Computed values

With PBEsol, we obtain for hexagonal SnNi₃ (0001) (slab thickness = 10.5 Å) a mean distance to the closest neighbouring atom of 2.514 angstrom, a distance between the top and bottom atomic planes of the slab of 8.714 angstrom and a shortest nearest-neighbor distance of 2.478 angstrom.
Calculations on MgSr₂B₂O₆ (100) [C2/m] (slab thickness = 12.0 Å) with PBE yield a mean distance to the closest neighbouring atom of 1.670 angstrom, a distance between the top and bottom atomic planes of the slab of 11.79 angstrom and a shortest nearest-neighbor distance of 1.352 angstrom.
Calculations on NiAs-type CrSb (112̄0) [P6₃/mmc] (slab thickness = 4.0 Å) with PBE yield a mean distance to the closest neighbouring atom of 2.705 angstrom, a distance between the top and bottom atomic planes of the slab of 2.914 angstrom and a shortest nearest-neighbor distance of 2.705 angstrom.
With PBE, we obtain for ordered PbSe₀.₅Te₀.₅ (112̄0) [R3̄m] (slab thickness = 4.5 Å) a mean distance to the closest neighbouring atom of 2.912 angstrom, a distance between the top and bottom atomic planes of the slab of 2.421 angstrom and a shortest nearest-neighbor distance of 2.860 angstrom.
With PBE, we obtain for tetragonal LaC₂ (110) (slab thickness = 8.4 Å) a mean distance to the closest neighbouring atom of 1.746 angstrom, a distance between the top and bottom atomic planes of the slab of 5.684 angstrom and a shortest nearest-neighbor distance of 1.286 angstrom.
With PBEsol, we obtain for the (11-20) surface of AlB2-type ScB2 [P6/mmm] (4.7 Å film) a mean distance to the closest neighbouring atom of 1.960 angstrom, a distance between the top and bottom atomic planes of the slab of 3.324 angstrom and a shortest nearest-neighbor distance of 1.665 angstrom.
With PBE+D3(BJ), we obtain for a sheet of ZrTiSeS5 [Pm] (2 layers) a mean distance to the closest neighbouring atom of 2.343 angstrom, a vertical distance between the top and bottom atoms of 15.02 angstrom and an average interlayer spacing of 8.968 angstrom.
Calculations on Ge₂SiC (112̄0) [P3m1] (slab thickness = 5.4 Å) with PBE yield a mean distance to the closest neighbouring atom of 2.083 angstrom, a distance between the top and bottom atomic planes of the slab of 4.598 angstrom and a shortest nearest-neighbor distance of 1.911 angstrom.
Calculations on a sheet of TiPBr [P3m1] (2 layers) with r2SCAN+D3(BJ) yield a mean distance to the closest neighbouring atom of 2.493 angstrom, a vertical distance between the top and bottom atoms of 9.100 angstrom and an average interlayer spacing of 6.092 angstrom.
Calculations on MoN (101̄0) [P6₃/mmc] (slab thickness = 12.3 Å) with PBEsol yield a mean distance to the closest neighbouring atom of 2.116 angstrom, a distance between the top and bottom atomic planes of the slab of 11.21 angstrom and a shortest nearest-neighbor distance of 2.081 angstrom.
Calculations on the (10-10) surface of LiGaS2 [P-3m1] (9.2 Å film) with PBEsol yield a mean distance to the closest neighbouring atom of 2.448 angstrom, a distance between the top and bottom atomic planes of the slab of 8.265 angstrom and a shortest nearest-neighbor distance of 2.351 angstrom.
With r2SCAN, we obtain for O3-type CrNaS₂ (112̄0) [R3̄m] (slab thickness = 8.8 Å) a mean distance to the closest neighbouring atom of 2.461 angstrom, a distance between the top and bottom atomic planes of the slab of 7.519 angstrom and a shortest nearest-neighbor distance of 2.283 angstrom.